## ligand redistribution TaH(CH$_{3}$O)$_{4}$(g) + AlH$_{3}$(g) → TaH$_{2}$(CH$_{3}$O)$_{3}$(g) + AlH$_{2}$(CH$_{3}$O)(g)
ωB97X-D3(BJ) results
Ta–O interatomic distance for the bond that reacts in the first reactant: 1.91 Å
MBO of the reacting Ta–O bond in reactant 1: 1.06
atomic charge of Ta in the first reactant from Hirshfeld population analysis: 0.78 e
Al–H interatomic distance for the bond undergoing reaction in the second reactant: 1.59 Å
Mayer bond order (MBO) of the reactive Al–H bond in the second reactant: 0.95
Hirshfeld charge on Al in the second reactant: 0.49 e

## homogeneous gas-phase protolytic reaction between Ta(CH$_{3}$O)$_{2}$Cl$_{3}$ and CH$_{3}$OH producing Ta(CH$_{3}$O)$_{3}$Cl$_{2}$ and HCl
ωB97X-D3(BJ) results
Ta–O internuclear separation for the new bond in the first-listed product: 1.86 Å
Ta-O Mayer BO (bond formed, product 1): 1.19
first product's Hirshfeld charge on tantalum: 0.79 e
newly formed H–Cl bond distance in product 2: 1.28 Å
MBO of the newly formed H–Cl bond in product 2: 0.99

## ligand redistribution TaH$_{3}$(CH$_{3}$O)$_{2}$(g) + BH$_{3}$(g) → TaH$_{4}$(CH$_{3}$O)(g) + BH$_{2}$OCH$_{3}$(g)
ωB97X-D3(BJ) results
Ta–O interatomic distance for the bond that reacts in the first reactant: 1.86 Å
MBO of the reacting Ta–O bond in reactant 1: 1.14
atomic charge of Ta in the first reactant from Hirshfeld population analysis: 0.59 e
B–H interatomic distance for the bond undergoing reaction in the second reactant: 1.20 Å
Mayer bond order (MBO) of the reactive B–H bond in the second reactant: 0.98
Hirshfeld charge on B in the second reactant: 0.18 e

## first saddle point on the reaction path for Ta–O bond rupture by H$_{3}$PO$_{4}$ in water-solvated TaO(OH)$_{2}$-OTaO(OH)$_{2}$ (cluster model for Ta$_{2}$O$_{5}$), 6 further explicit waters, etchant at 1 mol/L, a path on which the metal first binds the new group; at this point: Ta-O forms
B3LYP-D4/C-PCM results
interatomic distance r(Ta-O) for the bond to the departing group: 1.903 Å
absolute value of the imaginary frequency: 94 cm⁻¹
Ta-O distance (forming bond): 2.837 Å
forming bond–leaving group bond angle: 80 degrees